Calculated properties

InGaZnO₄ in the amorphous state, O atom (bonded to 2 In and 1 Ga; 2.81 Å from the defect) at interstitial H (charge +1; as a hydroxyl; nearest metals Zn at 2.3 Å, Zn at 2.3 Å, Zn at 2.5 Å, In at 2.6 Å and Ga at 2.9 Å) | r2SCAN (remark: not checked against measurements; a learned potential made the glass; without the cell's charged background, about 0.2 eV higher per unit of positive charge; with the core hole its sign may differ) | O 1s binding energy shift without final-state effects, relative to the O average in the defect-free film: -0.42 eV | initial-state O 1s core-level shift (CLS) from the same atom's binding energy in the pristine structure: 0.05 eV